Relaxed structures from a DFT study of a Ga vacancy near the interface of HfO2 on GaN(0001)

They can include metastable forms and reference structures, such as a clean host or a free molecule. Learned potentials proposed many of the starting structures, and made any amorphous part.

A periodic cell (Ga74H4Hf36N75O73, charge -3), relaxed in r2SCAN:
262
Lattice="11.4785 0 0 -0.4415 11.47 0 0.3635 -0.1144 23.3649" pbc="T T T"
N 6.719 0.409 0.078
N 8.942 2.586 0.061
N 5.784 3.348 0.065
N 2.568 3.964 0.087
N 10.974 4.716 0.133
N 4.9 6.359 0.078
N 1.833 7.017 0.115
N 10.247 7.866 0.087
N 0.994 10.241 0.101
N 0.567 1.572 0.164
N 7 8.624 0.192
N 4.167 9.334 0.187
N 3.665 0.964 0.345
N 8.01 5.623 0.257
N 9.325 10.914 0.321
Ga 4.375 4.547 0.711
Ga 0.553 8.419 0.709
Ga 8.813 9.067 0.732
Ga 8.48 0.831 0.791
Ga 10.729 2.898 0.809
Ga 7.546 3.774 0.781
Ga 1.262 5.251 0.791
Ga 9.834 6.101 0.827
Ga 5.837 10.063 0.842
Ga 2.796 10.579 0.763
Ga 5.389 1.605 0.876
Ga 2.241 2.19 0.884
Ga 6.629 6.848 0.936
Ga 3.559 7.589 0.872
Ga -0.338 11.372 0.985
N 7.571 3.8 2.746
N 4.441 4.557 2.695
N 1.353 5.304 2.739
N 0.508 8.378 2.692
N 8.874 9.121 2.719
N 2.724 10.652 2.74
N 8.464 0.748 2.751
N 5.372 1.524 2.799
N 2.262 2.242 2.812
N 10.673 2.987 2.772
N 9.77 6.088 2.766
N 6.659 6.842 2.833
N 3.573 7.604 2.788
N 5.82 9.96 2.786
N -0.38 11.402 2.874
Ga 6.705 0.254 3.439
Ga 3.598 0.961 3.417
Ga 8.901 2.522 3.421
Ga 5.789 3.321 3.402
Ga 2.69 4.047 3.41
Ga 11.084 4.791 3.421
Ga 8.015 5.577 3.438
Ga 4.878 6.319 3.433
Ga 1.792 7.09 3.421
Ga 10.222 7.879 3.398
Ga 7.123 8.649 3.427
Ga 4.046 9.399 3.414
Ga 0.977 10.12 3.439
Ga 9.307 10.896 3.427
Ga 0.5 1.735 3.474
N 5.798 3.291 5.347
N 2.703 4.049 5.344
N 1.801 7.097 5.349
N 10.203 7.867 5.34
N 4.032 9.392 5.344
N 6.695 0.22 5.372
N 3.593 0.974 5.357
N 0.492 1.749 5.403
N 8.895 2.51 5.373
N 11.078 4.806 5.357
N 7.998 5.577 5.378
N 4.898 6.33 5.354
N 7.116 8.63 5.372
N 0.949 10.145 5.367
N 9.32 10.908 5.371
Ga 8.458 0.718 6.026
Ga 5.361 1.494 5.979
Ga 2.272 2.267 6.006
Ga 7.566 3.789 6.005
Ga 4.458 4.562 6.002
Ga 9.777 6.093 6.02
Ga 6.649 6.85 6.03
Ga 8.888 9.122 6.045
Ga 5.78 9.895 6.024
Ga 2.709 10.649 6.013
Ga 11.1 11.413 6.024
Ga 10.662 3.043 6.055
Ga 1.374 5.336 6.085
Ga 3.552 7.605 6.072
Ga 0.496 8.351 6.1
N 5.375 1.48 7.916
N 2.292 2.227 7.942
N 4.481 4.547 7.939
N 1.342 5.175 7.942
N 3.688 7.641 7.927
N 11.522 0.002 7.966
N 8.452 0.707 7.974
N 10.632 3.028 8.015
N 7.568 3.775 7.954
N 9.759 6.086 7.975
N 6.675 6.837 7.982
N 0.357 8.468 7.95
N 8.834 9.143 7.99
N 5.781 9.922 7.963
N 2.702 10.657 7.954
Ga 3.609 0.962 8.541
Ga 5.782 3.264 8.537
Ga 2.691 4.063 8.54
Ga 6.678 0.199 8.585
Ga 0.524 1.758 8.586
Ga 8.881 2.485 8.58
Ga 11.13 4.867 8.619
Ga 8.001 5.581 8.578
Ga 4.838 6.362 8.589
Ga 10.216 7.878 8.632
Ga 7.082 8.642 8.622
Ga 3.996 9.338 8.588
Ga 0.917 10.12 8.563
Ga 9.352 10.899 8.628
N 6.683 0.185 10.54
N 3.639 0.981 10.476
N 5.792 3.237 10.472
N 2.752 4.02 10.5
N 7.952 5.571 10.535
N 0.912 10.181 10.521
N 0.555 1.755 10.58
N 8.877 2.465 10.563
N 4.833 6.345 10.59
N 10.14 7.871 10.615
N 7.079 8.663 10.587
N 3.994 9.385 10.575
N 9.363 10.918 10.607
N 11.075 4.841 10.655
Ga 7.531 3.769 11.036
Ga 2.365 2.25 11.115
Ga 10.662 3.023 11.058
Ga 4.503 4.519 11.134
Ga 1.44 5.249 11.148
Ga 6.63 6.878 11.121
Ga 2.679 10.69 11.083
Ga 8.431 0.652 11.153
Ga 5.385 1.473 11.171
Ga 3.502 7.637 11.221
Ga 0.413 8.442 11.158
Ga 11.566 -0.033 11.254
Ga 9.684 6.108 11.279
N 1.695 7.082 11.346
Ga 8.843 9.142 11.338
Ga 5.738 9.918 11.26
O 10.614 2.821 12.932
O 7.518 3.661 12.911
H 8.793 9.257 12.891
O 2.515 10.999 12.882
O 5.399 1.259 12.986
O 2.544 2.316 13.026
O 4.845 4.233 12.97
O 2.095 5.103 13.029
O 6.429 6.899 12.985
O 0.33 0.11 13.136
O 8.33 0.62 13.088
O 9.202 6.215 13.064
O 0.507 8.717 13.085
O 5.68 9.944 13.138
O 3.453 7.958 13.195
Hf 1.579 7.05 13.697
Hf 8.834 2.481 13.881
Hf 0.733 1.945 13.961
Hf 6.492 5.109 14.069
Hf 3.913 0.822 14.158
Hf 5.192 8.036 14.205
Hf 1.231 10.181 14.34
Hf 3.399 4.379 14.38
O 4.75 6.05 14.642
O 11.451 6.005 14.637
Hf 6.878 11.106 14.586
O 8.948 4.13 15.034
Hf 9.453 6.217 14.982
O 6.854 9.043 14.991
O 1.872 0.829 15.18
O 1.511 3.398 15.241
O 3.092 10.481 15.205
O 10.464 1.877 15.374
O 2.417 5.963 15.385
O 1.462 8.282 15.45
O 7.75 1.737 15.497
O 4.015 2.518 15.475
O 5.59 0.393 15.555
O 7.449 6.338 15.571
O 6.043 4.111 15.769
O 11.321 10.193 15.797
O 8.555 10.776 15.88
O 4.335 8.415 16.14
O 9.706 7.972 16.213
Hf 0.711 4.993 16.274
Hf 10.729 0.219 16.663
Hf 6.018 2.243 16.67
Hf 7.867 8.903 16.664
O 9.982 5.286 16.831
Hf 9.382 3.173 16.879
Hf 2.984 7.175 16.938
Hf 4.21 10.422 16.866
Hf 2.526 2.247 17.021
Hf 0.021 8.615 17.123
O 6.252 10.179 17.17
O 2.459 4.391 17.326
O 4.681 5.896 17.295
Hf 6.704 5.487 17.401
O 0.703 6.613 17.51
O 0.852 1.24 17.558
O 7.555 3.473 17.574
O 11.397 3.667 17.617
O 3.554 0.543 17.724
O 2.069 8.939 17.837
O 6.943 7.531 17.903
O 9.813 1.471 18.039
O 4.44 2.861 18.104
O 10.658 10.221 18.187
O 6.131 0.946 18.343
O 8.224 9.616 18.679
Hf 3.839 4.781 18.77
Hf 10.418 5.633 18.833
O 8.437 5.802 18.805
O 4.434 9.877 18.872
O 3.065 6.755 19.026
O 10.382 7.66 19.131
Hf 11.535 2.296 19.185
O 5.88 4.886 19.244
Hf 6.398 10.596 19.179
O 2.132 2.779 19.308
Hf 4.356 1.19 19.599
O 10.077 3.746 19.641
Hf 7.965 7.604 19.697
Hf 2.863 8.932 19.69
Hf 9.67 10.511 19.945
O 11.426 0.594 20.307
O 8.379 0.21 20.444
O 6.462 8.935 20.433
O 2.346 10.699 20.383
O 5.729 0.1 20.748
O 5.561 2.545 20.684
O 1.348 5.146 20.721
O 1.347 7.911 20.825
O 3.898 4.735 20.934
O 9.047 8.785 21.013
O 10.063 5.92 21.074
O 4.014 7.917 21.098
Hf 6.156 4.452 21.152
O 6.926 6.48 21.16
O 11.176 9.887 21.238
O 2.961 1.504 21.299
O 11.684 2.878 21.287
O 7.935 3.46 21.267
Hf 10.838 7.851 21.299
Hf 2.149 3.366 21.405
Hf 2.627 6.458 21.416
Hf 7.103 1.379 21.516
Hf 1.452 -0.044 21.622
Hf 9.996 3.95 21.672
Hf 5.795 8.029 22.044
H 8.271 5.748 22.631
H 3.995 0.952 22.692
H 9.785 10.798 22.674

A periodic cell (Ga74H4Hf36N75O73, charge -2, net moment 1 μB), relaxed in r2SCAN:
262
Lattice="11.4785 0 0 -0.4415 11.47 0 0.3635 -0.1144 23.3649" pbc="T T T"
N 6.715 0.402 0.081
N 8.937 2.581 0.064
N 5.779 3.344 0.07
N 2.563 3.958 0.09
N 10.969 4.712 0.135
N 4.895 6.354 0.086
N 1.83 7.012 0.117
N 10.244 7.86 0.087
N 0.99 10.236 0.102
N 0.561 1.567 0.165
N 6.996 8.618 0.195
N 4.163 9.328 0.195
N 3.661 0.959 0.347
N 8.005 5.618 0.259
N 9.321 10.909 0.322
Ga 4.369 4.542 0.707
Ga 0.549 8.415 0.701
Ga 8.81 9.061 0.724
Ga 8.476 0.826 0.788
Ga 10.724 2.893 0.805
Ga 7.542 3.768 0.779
Ga 1.257 5.245 0.785
Ga 9.83 6.096 0.823
Ga 5.835 10.059 0.838
Ga 2.792 10.575 0.757
Ga 5.385 1.6 0.873
Ga 2.236 2.185 0.88
Ga 6.625 6.842 0.933
Ga 3.554 7.584 0.868
Ga -0.343 11.367 0.981
N 7.567 3.795 2.748
N 4.436 4.55 2.699
N 1.348 5.297 2.74
N 0.504 8.373 2.692
N 8.871 9.116 2.719
N 2.72 10.648 2.741
N 8.46 0.742 2.752
N 5.369 1.517 2.801
N 2.258 2.236 2.813
N 10.668 2.982 2.772
N 9.766 6.082 2.768
N 6.656 6.835 2.835
N 3.568 7.598 2.794
N 5.818 9.954 2.788
N -0.385 11.396 2.874
Ga 6.702 0.249 3.434
Ga 3.594 0.957 3.411
Ga 8.897 2.516 3.416
Ga 5.785 3.314 3.396
Ga 2.685 4.04 3.403
Ga 11.078 4.783 3.414
Ga 8.012 5.569 3.433
Ga 4.876 6.309 3.419
Ga 1.783 7.081 3.401
Ga 10.217 7.874 3.39
Ga 7.121 8.643 3.419
Ga 4.044 9.397 3.397
Ga 0.973 10.117 3.429
Ga 9.303 10.89 3.42
Ga 0.495 1.73 3.467
N 5.792 3.286 5.347
N 2.697 4.042 5.344
N 1.793 7.088 5.345
N 10.202 7.861 5.341
N 4.029 9.386 5.343
N 6.69 0.213 5.372
N 3.589 0.967 5.356
N 0.487 1.742 5.401
N 8.889 2.504 5.373
N 11.075 4.8 5.358
N 7.994 5.572 5.38
N 4.894 6.325 5.354
N 7.115 8.623 5.371
N 0.945 10.139 5.365
N 9.316 10.901 5.369
Ga 8.454 0.713 6.021
Ga 5.357 1.488 5.974
Ga 2.265 2.258 5.998
Ga 10.655 3.034 6.049
Ga 7.562 3.781 6.001
Ga 4.452 4.549 5.996
Ga 9.773 6.086 6.017
Ga 6.651 6.844 6.017
Ga 3.543 7.598 5.982
Ga 8.887 9.118 6.037
Ga 5.784 9.891 6.01
Ga 2.703 10.648 6.004
Ga 11.092 11.41 6.014
Ga 1.366 5.318 6.075
Ga 0.489 8.351 6.073
N 5.369 1.468 7.913
N 2.28 2.222 7.938
N 4.47 4.534 7.938
N 1.352 5.195 7.945
N 3.75 7.658 7.879
N 0.379 8.463 7.941
N 11.516 -0.012 7.961
N 8.445 0.695 7.971
N 10.634 3.024 8.012
N 7.561 3.77 7.952
N 9.752 6.08 7.975
N 6.645 6.839 7.978
N 8.849 9.129 7.988
N 5.774 9.894 7.958
N 2.696 10.654 7.951
Ga 3.601 0.967 8.544
Ga 5.78 3.248 8.54
Ga 2.68 4.047 8.549
Ga 6.673 0.192 8.588
Ga 0.516 1.747 8.59
Ga 8.878 2.479 8.58
Ga 11.131 4.86 8.626
Ga 7.992 5.57 8.58
Ga 4.855 6.304 8.621
Ga 10.222 7.86 8.643
Ga 7.094 8.634 8.632
Ga 3.998 9.39 8.617
Ga 0.912 10.133 8.574
Ga 9.345 10.895 8.635
N 6.676 0.173 10.537
N 3.631 0.971 10.473
N 5.785 3.229 10.471
N 2.745 4.009 10.502
N 7.945 5.563 10.53
N 0.905 10.173 10.521
N 0.547 1.744 10.575
N 8.871 2.456 10.557
N 4.823 6.336 10.591
N 10.142 7.861 10.614
N 7.076 8.654 10.587
N 3.987 9.374 10.575
N 9.356 10.909 10.608
N 11.073 4.832 10.655
Ga 7.525 3.758 11.038
Ga 2.356 2.238 11.122
Ga 10.655 3.012 11.062
Ga 6.63 6.869 11.133
Ga 2.669 10.686 11.095
Ga 8.423 0.645 11.16
Ga 5.378 1.464 11.172
Ga 4.494 4.502 11.151
Ga 1.437 5.237 11.169
Ga 0.409 8.435 11.177
Ga 11.557 -0.039 11.263
Ga 9.68 6.096 11.285
N 1.693 7.075 11.335
Ga 3.5 7.629 11.259
Ga 8.842 9.133 11.342
Ga 5.738 9.911 11.274
O 10.607 2.811 12.93
O 7.514 3.648 12.906
H 8.796 9.24 12.893
O 2.509 10.985 12.886
O 5.386 1.25 12.982
O 2.532 2.302 13.023
O 4.843 4.224 12.975
O 2.102 5.099 13.033
O 6.422 6.885 12.983
O 0.321 0.103 13.137
O 8.32 0.614 13.089
O 9.194 6.206 13.062
O 0.502 8.709 13.089
O 5.673 9.931 13.14
O 3.454 7.946 13.197
Hf 1.57 7.04 13.712
Hf 8.829 2.472 13.89
Hf 0.726 1.939 13.969
Hf 6.501 5.095 14.078
Hf 3.907 0.814 14.164
Hf 5.193 8.025 14.22
Hf 3.406 4.376 14.398
Hf 1.224 10.174 14.352
O 4.753 6.041 14.647
O 11.446 5.994 14.632
Hf 6.878 11.1 14.602
O 8.918 4.128 15.034
Hf 9.448 6.213 14.986
O 6.855 9.035 14.99
O 1.864 0.818 15.181
O 1.509 3.393 15.239
O 3.086 10.473 15.206
O 10.457 1.877 15.376
O 2.414 5.96 15.387
O 7.745 1.725 15.502
O 4.007 2.51 15.476
O 1.457 8.275 15.45
O 5.583 0.388 15.554
O 7.442 6.338 15.572
O 6.031 4.102 15.771
O 11.315 10.184 15.805
O 8.553 10.768 15.881
O 4.329 8.406 16.143
O 9.703 7.963 16.215
Hf 0.708 4.984 16.275
Hf 10.724 0.213 16.669
Hf 6.011 2.234 16.679
Hf 7.864 8.89 16.668
O 9.981 5.277 16.824
Hf 9.373 3.168 16.884
Hf 2.977 7.166 16.949
Hf 4.206 10.415 16.867
Hf 2.523 2.239 17.028
Hf 0.014 8.607 17.136
O 6.251 10.176 17.163
O 2.459 4.384 17.321
O 4.674 5.89 17.3
Hf 6.696 5.482 17.404
O 0.703 6.605 17.508
O 0.845 1.237 17.559
O 7.546 3.466 17.575
O 11.392 3.666 17.623
O 3.549 0.534 17.726
O 2.064 8.931 17.842
O 6.933 7.526 17.906
O 9.806 1.468 18.04
O 4.433 2.85 18.108
O 10.652 10.219 18.192
O 6.125 0.937 18.346
O 8.221 9.605 18.678
Hf 3.834 4.769 18.773
Hf 10.416 5.625 18.831
O 8.435 5.799 18.797
O 4.434 9.868 18.87
O 3.059 6.746 19.037
O 10.393 7.655 19.126
Hf 11.527 2.292 19.187
O 5.876 4.876 19.244
Hf 6.397 10.587 19.176
O 2.122 2.782 19.309
Hf 4.348 1.17 19.607
O 10.066 3.74 19.639
Hf 7.959 7.595 19.7
Hf 2.86 8.932 19.694
Hf 9.665 10.505 19.948
O 11.422 0.588 20.308
O 8.375 0.202 20.442
O 6.461 8.929 20.435
O 2.35 10.707 20.378
O 5.726 0.086 20.75
O 5.554 2.532 20.688
O 1.334 5.147 20.728
O 1.347 7.914 20.828
O 3.89 4.728 20.936
O 9.046 8.774 21.012
O 10.052 5.916 21.069
O 4.01 7.918 21.102
Hf 6.15 4.439 21.151
O 6.918 6.471 21.162
O 11.172 9.881 21.241
O 2.954 1.503 21.302
O 11.674 2.873 21.288
O 7.929 3.45 21.269
Hf 10.837 7.843 21.294
Hf 2.14 3.363 21.403
Hf 2.624 6.454 21.41
Hf 7.099 1.368 21.513
Hf 1.447 -0.046 21.619
Hf 9.988 3.947 21.668
Hf 5.791 8.022 22.041
H 8.265 5.742 22.633
H 3.991 0.949 22.694
H 9.783 10.794 22.675

A periodic cell (Ga74H4Hf36N75O73, charge -2, net moment 1 μB), relaxed in r2SCAN:
262
Lattice="11.4785 0 0 -0.4415 11.47 0 0.3635 -0.1144 23.3649" pbc="T T T"
N 6.718 0.409 0.079
N 8.942 2.587 0.064
N 5.783 3.351 0.069
N 2.568 3.965 0.089
N 10.974 4.718 0.135
N 4.899 6.361 0.083
N 1.833 7.018 0.115
N 10.249 7.866 0.088
N 0.995 10.242 0.104
N 0.565 1.573 0.167
N 6.999 8.625 0.195
N 4.167 9.335 0.192
N 3.665 0.965 0.348
N 8.009 5.625 0.258
N 9.325 10.915 0.322
Ga 4.373 4.55 0.708
Ga 0.554 8.42 0.701
Ga 8.813 9.067 0.723
Ga 8.48 0.833 0.786
Ga 10.728 2.899 0.805
Ga 7.545 3.775 0.778
Ga 1.262 5.252 0.785
Ga 9.833 6.101 0.821
Ga 5.838 10.065 0.838
Ga 2.797 10.581 0.758
Ga 5.389 1.607 0.873
Ga 2.241 2.192 0.88
Ga 6.627 6.848 0.934
Ga 3.559 7.591 0.867
Ga -0.339 11.373 0.981
N 7.57 3.802 2.747
N 4.439 4.559 2.699
N 1.352 5.303 2.739
N 0.509 8.378 2.695
N 8.874 9.122 2.719
N 2.726 10.655 2.742
N 8.463 0.749 2.75
N 5.372 1.526 2.8
N 2.262 2.243 2.814
N 10.672 2.988 2.773
N 9.768 6.088 2.767
N 6.658 6.842 2.834
N 3.574 7.605 2.789
N 5.821 9.961 2.788
N -0.381 11.402 2.876
Ga 6.705 0.256 3.434
Ga 3.599 0.965 3.411
Ga 8.899 2.523 3.414
Ga 5.787 3.323 3.397
Ga 2.689 4.047 3.404
Ga 11.081 4.79 3.412
Ga 8.012 5.577 3.433
Ga 4.878 6.32 3.428
Ga 1.796 7.086 3.401
Ga 10.219 7.879 3.381
Ga 7.122 8.649 3.419
Ga 4.048 9.401 3.405
Ga 0.98 10.126 3.421
Ga 9.305 10.897 3.417
Ga 0.5 1.737 3.466
N 5.794 3.295 5.346
N 2.698 4.051 5.345
N 1.806 7.092 5.345
N 10.204 7.866 5.34
N 4.034 9.394 5.343
N 6.695 0.222 5.37
N 3.592 0.976 5.357
N 0.491 1.747 5.402
N 8.892 2.51 5.372
N 11.076 4.804 5.356
N 7.997 5.578 5.379
N 4.896 6.334 5.356
N 7.118 8.63 5.371
N 0.95 10.144 5.366
N 9.32 10.907 5.369
Ga 8.455 0.72 6.02
Ga 5.362 1.497 5.975
Ga 2.271 2.268 6
Ga 10.656 3.037 6.046
Ga 7.563 3.788 6
Ga 4.455 4.564 6
Ga 9.772 6.085 6.014
Ga 6.649 6.85 6.025
Ga 0.503 8.347 6.003
Ga 8.884 9.125 6.029
Ga 5.785 9.899 6.015
Ga 2.717 10.655 6.004
Ga 11.095 11.417 6.006
Ga 1.367 5.325 6.072
Ga 3.561 7.611 6.058
N 5.377 1.482 7.913
N 2.284 2.239 7.939
N 4.471 4.555 7.939
N 1.326 5.205 7.943
N 3.658 7.657 7.926
N 0.312 8.51 7.902
N 11.53 -0.03 7.958
N 8.458 0.699 7.971
N 10.635 3.012 8.01
N 7.564 3.772 7.95
N 9.753 6.073 7.976
N 6.661 6.843 7.981
N 8.871 9.133 7.986
N 5.797 9.918 7.958
N 2.714 10.664 7.951
Ga 3.613 0.98 8.543
Ga 5.776 3.268 8.538
Ga 2.682 4.078 8.547
Ga 6.68 0.202 8.588
Ga 0.527 1.749 8.589
Ga 8.877 2.482 8.582
Ga 11.12 4.843 8.63
Ga 7.981 5.572 8.581
Ga 4.82 6.366 8.596
Ga 7.09 8.637 8.626
Ga 4.016 9.351 8.597
Ga 0.955 10.171 8.59
Ga 9.348 10.903 8.64
Ga 10.168 7.833 8.668
N 6.684 0.185 10.539
N 3.635 0.98 10.472
N 5.788 3.239 10.47
N 2.746 4.021 10.5
N 7.949 5.568 10.533
N 0.916 10.172 10.522
N 0.553 1.746 10.572
N 8.874 2.461 10.558
N 4.829 6.348 10.588
N 10.147 7.861 10.619
N 7.086 8.662 10.584
N 4 9.385 10.574
N 9.364 10.914 10.61
N 11.074 4.832 10.657
Ga 7.527 3.763 11.04
Ga 2.363 2.249 11.12
Ga 10.659 3.012 11.064
Ga 4.499 4.52 11.141
Ga 6.627 6.876 11.126
Ga 2.69 10.691 11.095
Ga 8.428 0.651 11.164
Ga 5.384 1.475 11.17
Ga 1.439 5.244 11.17
Ga 3.504 7.638 11.238
Ga 0.411 8.442 11.196
Ga 11.565 -0.034 11.267
Ga 9.68 6.09 11.293
N 1.694 7.082 11.333
Ga 8.841 9.139 11.346
Ga 5.744 9.92 11.269
O 10.613 2.811 12.93
O 7.52 3.655 12.91
H 8.811 9.242 12.896
O 2.512 10.995 12.885
O 5.39 1.261 12.979
O 2.535 2.312 13.021
O 4.847 4.235 12.97
O 2.103 5.106 13.033
O 6.43 6.897 12.982
O 0.328 0.108 13.137
O 8.329 0.618 13.092
O 9.2 6.21 13.067
O 0.501 8.716 13.095
O 5.683 9.942 13.139
O 3.455 7.955 13.192
Hf 1.581 7.048 13.712
Hf 8.835 2.478 13.893
Hf 0.732 1.945 13.973
Hf 6.503 5.107 14.073
Hf 3.914 0.823 14.162
Hf 5.195 8.036 14.212
Hf 3.412 4.382 14.393
Hf 1.233 10.181 14.356
O 11.454 6.003 14.635
O 4.758 6.051 14.643
Hf 6.883 11.105 14.603
O 8.936 4.131 15.037
Hf 9.456 6.218 14.991
O 6.861 9.04 14.989
O 1.872 0.822 15.179
O 1.514 3.399 15.24
O 3.096 10.479 15.203
O 10.464 1.881 15.378
O 2.422 5.965 15.387
O 7.752 1.731 15.503
O 4.012 2.518 15.474
O 1.466 8.282 15.45
O 5.589 0.397 15.552
O 7.451 6.342 15.573
O 6.039 4.11 15.767
O 11.323 10.19 15.807
O 8.56 10.772 15.881
O 4.336 8.415 16.141
O 9.709 7.97 16.216
Hf 0.715 4.992 16.277
Hf 10.729 0.218 16.671
Hf 6.017 2.242 16.677
Hf 7.869 8.896 16.667
O 9.988 5.285 16.829
Hf 9.382 3.174 16.887
Hf 2.985 7.176 16.946
Hf 4.214 10.423 16.866
Hf 2.529 2.247 17.028
Hf 0.02 8.614 17.139
O 6.258 10.185 17.16
O 2.463 4.39 17.325
O 4.681 5.896 17.297
Hf 6.702 5.488 17.403
O 0.71 6.613 17.509
O 0.852 1.243 17.558
O 7.552 3.473 17.574
O 11.401 3.672 17.625
O 3.555 0.542 17.723
O 2.07 8.939 17.841
O 6.939 7.532 17.905
O 9.814 1.473 18.042
O 4.441 2.859 18.104
O 10.659 10.224 18.194
O 6.129 0.944 18.344
O 8.226 9.613 18.678
Hf 3.841 4.779 18.772
Hf 10.424 5.631 18.835
O 8.442 5.805 18.799
O 4.44 9.871 18.867
O 3.068 6.756 19.034
O 10.398 7.662 19.127
Hf 11.535 2.297 19.188
O 5.882 4.884 19.244
Hf 6.401 10.595 19.175
O 2.136 2.778 19.309
Hf 4.351 1.183 19.605
O 10.071 3.743 19.639
Hf 7.964 7.602 19.699
Hf 2.866 8.939 19.693
Hf 9.668 10.512 19.95
O 11.426 0.595 20.311
O 8.378 0.208 20.442
O 6.465 8.937 20.433
O 2.353 10.713 20.376
O 5.728 0.095 20.747
O 5.557 2.541 20.687
O 1.345 5.151 20.717
O 1.35 7.919 20.826
O 3.897 4.736 20.935
O 9.05 8.781 21.012
O 10.062 5.92 21.071
O 4.014 7.924 21.102
Hf 6.155 4.447 21.151
O 6.924 6.479 21.162
O 11.177 9.887 21.242
O 2.96 1.508 21.307
O 11.683 2.881 21.287
O 7.933 3.456 21.268
Hf 10.842 7.85 21.294
Hf 2.15 3.369 21.402
Hf 2.628 6.461 21.408
Hf 7.101 1.375 21.512
Hf 1.453 -0.04 21.619
Hf 9.993 3.95 21.668
Hf 5.796 8.029 22.04
H 8.268 5.748 22.632
H 3.994 0.956 22.695
H 9.788 10.8 22.675
